Simulation summary

Calculations on tetragonal Al4 In1 N5 (space group I4̄m2, no. 119) with r2SCAN yield a B_0 of 195 GPa.